First-principles data

formula, space group, case, method, result
potassium silver oxide KAgO2, C2/c, (001) plane strained biaxially by +1.5%, r²SCAN, V/N 20 Å³/atom
nickel lead oxide NiPbO3, R-3, -, PBEsol, highest Γ-point phonon frequency of the simulation cell 660.2 cm⁻¹